Crystal  Space group  Case  Theory  Remark  Result
Sb on Ga's site in free-standing monolayer GaTe  -  -  rev-vdW-DF2  such values missed their lab check  acceptor ionization energy (0/1-) 1.63 eV; E_CBM - E(0/1-) -0.18 eV; (0/-1) charge transition level relative to the vacuum level -3.87 eV; E(1-/2-) - E_VBM 2.07 eV; E_CBM - E(1-/2-) -0.62 eV; (-1/-2) charge transition level relative to the vacuum level -3.43 eV
In on W's site in free-standing monolayer 2H-WS2  -  -  DFT-HSE06  such values missed their lab check  E(1+/0) - E_VBM 0.18 eV; donor ionization energy (1+/0) 2.19 eV; (+1/0) charge transition level relative to the vacuum level -5.94 eV; acceptor ionization energy (0/1-) 1.34 eV; E_CBM - E(0/1-) 1.02 eV; (0/-1) charge transition level relative to the vacuum level -4.77 eV
α-quartz SiO2  P3221  interstitial F  DD-RSH-CAM  a lower state may be missing; the host's gap may be too wide; this method missed its lab check  acceptor ionization energy (0/1-) 4.43 eV; E_CBM - E(0/1-) 6.49 eV
monoclinic HfO2  P21/c  Ti on Hf's site next to interstitial N, in its lowest form at each charge  DFT-HSE06  not checked against measurements  E(2+/1+) - E_VBM 1.92 eV; pressure coefficient of ε(+2/+1) − EV -15 meV/GPa; pressure coefficient of the (+2/+1) transition level relative to the conduction band, as depth below the CBM 15 meV/GPa
GaN  -  platinum interstitial, total spin moment of 0 μB in the +2 charge state and 1 μB in the +1 charge state  HISS  this method missed its lab check  E(2+/1+) - E_VBM 1.01 eV; E_CBM - E(2+/1+) 3.04 eV
monoclinic Ga₂O₃  -  platinum atom occupying a gallium lattice site, Ga site with 6 O ligands, mean bond length 2.00 Å, net spin moment 0 μB when the charge is +1 and 1 μB when it is 0  DFT-r2SCAN  this method missed its lab check  E(1+/0) - E_VBM 2.73 eV; donor ionization energy (1+/0) 0.29 eV
alpha-Si₃N₄  P31c  platinum atom occupying a silicon lattice site, 6c Wyckoff site, 4 N neighbors, mean distance 1.74 Å  DD-RSH-CAM  spin-orbit coupling matters here, and is left out; less sure for a partly filled d or f shell  E(1-/2-) - E_VBM 4.24 eV; E_CBM - E(1-/2-) 3.01 eV; E(2-/3-) - E_VBM 5.06 eV; E_CBM - E(2-/3-) 2.19 eV; E(3-/4-) - E_VBM 5.39 eV; E_CBM - E(3-/4-) 1.86 eV
HfZrO₄  Pc  platinum atom occupying a hafnium lattice site, spin state with total moment 0 μB for defect charge -2 and 1 μB for defect charge -3, metastable form of the defect at charge -3  DD-r2SCAN  one charge is never the lowest (negative U)  E(2-/3-) - E_VBM 5.12 eV; E_CBM - E(2-/3-) 1.22 eV